LiMn2IO6 (R3) was studied in SevenNet-0 (machine-learned potential), where its lowest ω_opt(Γ) (< 0 if imaginary) equals -98.50 cm-1.
Cd5S4Se (R3m) (at 8 GPa) was studied in HSE06, where its lowest ω_opt(Γ) (< 0 if imaginary) equals 17.26 cm-1.
Al4NAs2P (R3m) was studied in GFN1-xTB (tight binding), where its lowest ω_opt(Γ) (< 0 if imaginary) equals 40.87 cm-1.
CdHg2ZnTeS3 (Amm2) (+4.5% shear strain between [010] and [001]) was studied in GAM, where its lowest ω_opt(Γ) (< 0 if imaginary) equals 21.13 cm-1.
ZnGePAs (R3m) (at 2 GPa) was studied in PET-OMat-S (machine-learned potential), where its lowest ω_opt(Γ) (< 0 if imaginary) equals 62.28 cm-1.
Ti4AlGeN2 (P-6m2) was studied in PBEsol, where its lowest ω_opt(Γ) (< 0 if imaginary) equals 108.6 cm-1, its basal-plane ρe-ph at room temperature equals 15.57 micro-ohm cm, its phonon-limited resistivity along the c axis at room temperature equals 40.23 micro-ohm cm, its λ equals 0.283 and its electron mean free path (EMFP) at room temperature equals 7.471 nm.
Within HSE06, AlIn3N4 (P-43m) is found to have a lowest ω_opt(Γ) (< 0 if imaginary) of 127.2 cm-1.
TiSn2S5Se (P3m1) was studied in rVV10, where its lowest ω_opt(Γ) (< 0 if imaginary) equals 23.54 cm-1.
SrCaNi2Zn (Imm2) (using the SrCaPd2Zn cell parameters) was studied in PET-OMat-S (machine-learned potential), where its lowest ω_opt(Γ) (< 0 if imaginary) equals 83.50 cm-1.
Within r2SCAN, antiperovskite Ca3AuN is found to have a lowest ω_opt(Γ) (< 0 if imaginary) of 71.91 cm-1.
NbCr7 (I4/mmm) was studied in PET-OMat-S (machine-learned potential), where its lowest ω_opt(Γ) (< 0 if imaginary) equals 161.2 cm-1.
GaAl2PAs2 (I-4m2) was studied in LDA, where its lowest ω_opt(Γ) (< 0 if imaginary) equals 80.86 cm-1.
ScZrNi4Ga2 (P-6m2) was studied in MACE-MPA-0 (machine-learned potential), where its lowest ω_opt(Γ) (< 0 if imaginary) equals 95.00 cm-1.
MgPt3In2 (P-3m1) was studied in MACE-MPA-0 (machine-learned potential), where its lowest ω_opt(Γ) (< 0 if imaginary) equals 41.49 cm-1.
Within MACE-MPA-0 (machine-learned potential), In2Al5As4Bi3 (R3m) is found to have a lowest ω_opt(Γ) (< 0 if imaginary) of 17.91 cm-1.
Within PBEsol, SnGe2N4 (Imma) (biaxially strained by +0.5% in the (010) plane) is found to have a lowest ω_opt(Γ) (< 0 if imaginary) of 102.1 cm-1, an average κL at room temperature of 24.55 W/(m K) and a direction-averaged lattice contribution to the thermal conductivity at room temperature with every element isotopically pure of 25.59 W/(m K).